RPBE//r2SCAN+rVV10 predicts that the etch step (*O)3Hf(OH) + HF(g) + H2O(g) → (*O)3HfF + H2O(g) + H2O(g) (HF replacing OH, with H2O as the proton's relay; Hf in place of the reacting Si atom) on low-cristobalite SiO₂(101) carrying 4.9 single silanol (≡Si–OH) sites per nm² (A_cell = 1.63 nm²) (remark: r2SCAN+rVV10 missed its lab check on barriers; a barrierless path may exist; the saddle may be that of another motion) has an activation barrier (from an intermediate) of 0.43 eV, a transition-state energy (relative to the separated reactants) of -1.11 eV, a reverse barrier (from an intermediate) of 0.85 eV and an overall barrier (largest rise from any state to a later one, desorption included) of 0.88 eV.
LAK on r2SCAN geometries gives an O atom (bonded to 1 In, 1 Ga and 1 Zn; 3.40 Å from the defect) at an O vacancy holding one H (charge -1; as H on metal; the missing O was bonded to 3 In and 1 Zn; nearest metals Zn at 1.5 Å, Zn at 1.7 Å, Zn at 1.8 Å, Zn at 2.4 Å and Zn at 3.2 Å) in amorphous InGaZnO4 (remark: such values missed their lab check; a learned potential made the glass; metals trap two of the electrons, and in HSE06 such forms are almost never as stable as charge +1; includes a lasting rearrangement of the glass) a quadrupole coupling C_Q of ¹⁷O of 4.28 MHz.